r²SCAN run on orthorhombic RbNaMg2F6 (Cmcm) (remark: without LO-TO splitting) finished: highest zone-center phonon frequency = 508 cm-1